First-principles data

We ran LDA on polar orthorhombic (Pca21) ZrO2 with Mg on 6.25% of the cation sites and Ta on 12.5% of the cation sites (stress-free, one quasi-random Zr26Ta4Mg2O64 cell, single domain, axis 1 the long one and 3 along the polarization as counted from fluorite) (remark: not checked against measurements) and found that its e33 piezoelectric coefficient is -1.80 C/m2, its e31 piezoelectric coefficient is -1.48 C/m2, its e32 piezoelectric coefficient is -1.74 C/m2, its e15 piezoelectric coefficient is -0.17 C/m2 and its e24 piezoelectric coefficient is 0.80 C/m2.
We ran r2SCAN+rVV10 on polar orthorhombic (Pca21) ZrO2 with Ca on 6.25% of the cation sites and Mo on 6.25% of the cation sites (stress-free, one quasi-random Zr28Ca2Mo2O64 cell, single domain, axis 1 the long one and 3 along the polarization as counted from fluorite) (remark: not checked against measurements) and found that its e33 piezoelectric coefficient is -2.11 C/m2, its e31 piezoelectric coefficient is -2.57 C/m2, its e32 piezoelectric coefficient is -2.33 C/m2, its e15 piezoelectric coefficient is -0.31 C/m2 and its e24 piezoelectric coefficient is 0.84 C/m2.
We ran r2SCAN+rVV10 on the polar Pca2₁ phase of Hf<sub>0.75</sub>Zr<sub>0.25</sub>O<sub>2</sub> with 6.25 cat.% Ti (at zero stress, single quasirandom Hf<sub>23</sub>Zr<sub>7</sub>Ti<sub>2</sub>O<sub>64</sub> supercell without domain walls, tensor axes: 1 long axis, 3 along P (P = 0 in fluorite)) (remark: not checked against measurements) and found that its e33 piezoelectric coefficient is -1.64 C/m2, its e31 piezoelectric coefficient is -2.24 C/m2, its e32 piezoelectric coefficient is -1.85 C/m2, its e15 piezoelectric coefficient is -0.39 C/m2 and its e24 piezoelectric coefficient is 0.68 C/m2.
When Pca2₁ Hf<sub>0.5</sub>Zr<sub>0.5</sub>O<sub>2</sub> with Sr on 3.12% and W on 3.12% of the cation sites (at zero stress, single quasirandom Hf<sub>15</sub>Zr<sub>15</sub>SrWO<sub>64</sub> supercell without domain walls, tensor axes: 1 long axis, 3 along P (P = 0 in fluorite)) is calculated with HSE06 (remark: not checked against measurements), the e33 piezoelectric coefficient is -1.65 C/m2, the e31 piezoelectric coefficient is -2.90 C/m2, the e32 piezoelectric coefficient is -1.81 C/m2, the e15 piezoelectric coefficient is -0.45 C/m2 and the e24 piezoelectric coefficient is 0.56 C/m2.
We ran r2SCAN+rVV10 on polar orthorhombic (Pca21) HfO<sub>2</sub> with Ho on 12.5% of the cation sites and compensating vacancies on 3.12% of the O sites (at zero stress, single quasirandom Hf<sub>28</sub>Ho<sub>4</sub>O<sub>62</sub> supercell without domain walls, tensor axes: 1 long axis, 3 along P (P = 0 in fluorite)) (remark: not checked against measurements) and found that its e33 piezoelectric coefficient is -0.73 C/m2, its e31 piezoelectric coefficient is -0.10 C/m2, its e32 piezoelectric coefficient is -1.06 C/m2, its e15 piezoelectric coefficient is 0.24 C/m2 and its e24 piezoelectric coefficient is 0.66 C/m2.
We ran r2SCAN+rVV10 on polar orthorhombic (Pca21) ZrO2 with Ge on 3.12% of the cation sites and Ce on 3.12% of the cation sites (stress-free, one quasi-random Zr30GeCeO64 cell, single domain, axis 1 the long one and 3 along the polarization as counted from fluorite) (remark: not checked against measurements) and found that its e33 piezoelectric coefficient is -1.79 C/m2, its e31 piezoelectric coefficient is -1.83 C/m2, its e32 piezoelectric coefficient is -1.97 C/m2, its e15 piezoelectric coefficient is -0.25 C/m2 and its e24 piezoelectric coefficient is 0.81 C/m2.
When wurtzite AlN with 16.7% In and 16.7% La on the cation sublattice (zero stress, one Al<sub>32</sub>In<sub>8</sub>La<sub>8</sub>N<sub>48</sub> special quasirandom structure (SQS), single-domain) is calculated with HSE06 (remark: not checked against measurements), the e33 piezoelectric coefficient is 1.22 C/m2, the e31 piezoelectric coefficient is -0.57 C/m2, the e15 piezoelectric coefficient is -0.50 C/m2 and the effective piezoelectric stress coefficient e<sub>31</sub>,f of a clamped film is -1.00 C/m2.
We ran r2SCAN+rVV10 on wurtzite GaN with Zn on 25% of the cation sites and Sn on 25% of the cation sites (stress-free, one quasi-random Ga24Zn12Sn12N48 cell, single domain) (remark: not checked against measurements; the gap is narrow, which makes responses unsure) and found that its e33 piezoelectric coefficient is 1.03 C/m2, its e31 piezoelectric coefficient is -0.50 C/m2, its e15 piezoelectric coefficient is -0.36 C/m2 and its effective piezoelectric stress coefficient e<sub>31</sub>,f of a clamped film is -0.81 C/m2.
When polar orthorhombic (Pca21) ZrO<sub>2</sub> with Sc on 12.5% of the cation sites and compensating vacancies on 3.12% of the O sites ((001)-oriented film, ε = +2% (biaxial), one Zr<sub>28</sub>Sc<sub>4</sub>O<sub>62</sub> special quasirandom structure, monodomain, x1 along the long cell axis, x3 along P referenced to fluorite) is calculated with r2SCAN+rVV10 (remark: not checked against measurements; the polar phase is strongly distorted), the e33 piezoelectric coefficient is -1.53 C/m2, the e31 piezoelectric coefficient is -1.72 C/m2, the e32 piezoelectric coefficient is -1.72 C/m2, the e15 piezoelectric coefficient is -0.26 C/m2 and the e24 piezoelectric coefficient is 0.52 C/m2.
We ran LDA on wurtzite GaN with 8.33% Zn and 8.33% Hf on the cation sublattice (single-domain (0001) epitaxial film, +2% biaxial strain, alloy modeled by one Ga<sub>40</sub>Zn<sub>4</sub>Hf<sub>4</sub>N<sub>48</sub> SQS) (remark: not checked against measurements) and found that its e33 piezoelectric coefficient is 1.58 C/m2, its e31 piezoelectric coefficient is -0.36 C/m2, its e15 piezoelectric coefficient is -0.20 C/m2 and its effective piezoelectric stress coefficient e<sub>31</sub>,f of a clamped film is -0.89 C/m2.
We ran LDA on wz-ZnO with Y and compensating vacancies on 4.17% and 2.08% of the cation lattice sites, respectively (zero stress, one Zn<sub>45</sub>Y<sub>2</sub>O<sub>48</sub> special quasirandom structure (SQS), single-domain) (remark: not checked against measurements) and found that its e33 piezoelectric coefficient is 1.41 C/m2, its e31 piezoelectric coefficient is -0.54 C/m2, its e15 piezoelectric coefficient is -0.46 C/m2 and its effective piezoelectric stress coefficient e<sub>31</sub>,f of a clamped film is -1.23 C/m2.
When polar orthorhombic (Pca21) HfO2 with Ca on 3.12% of the cation sites and W on 3.12% of the cation sites (stress-free, one quasi-random Hf30CaWO64 cell, single domain, axis 1 the long one and 3 along the polarization as counted from fluorite) is calculated with PBEsol (remark: not checked against measurements), the e33 piezoelectric coefficient is -1.36 C/m2, the e31 piezoelectric coefficient is -1.84 C/m2, the e32 piezoelectric coefficient is -1.44 C/m2, the e15 piezoelectric coefficient is -0.26 C/m2 and the e24 piezoelectric coefficient is 0.68 C/m2.